First-principles data

According to DFT-PBE, Ba2CdGeO5 (space group Pmm2) (at 12 gigapascals) has a calculated band gap of 0.00 eV.